DFT results

MS-B86bl run on Pd5Au4Bi [P4/mmm] finished: calculated band gap = 0.00 eV
r2SCAN run on Cr2W3 [#123], (110) facet, 8.6 Å thick finished: work function = 4.87 eV